First-principles data

| formula | system | functional | calculated band gap [eV] |
|---|---|---|---|
| In₄Se₂TeS | 2D form | HSE06 | 2.19 |
| tungsten sulfide WS₂ | 2D form | WC | 1.94 |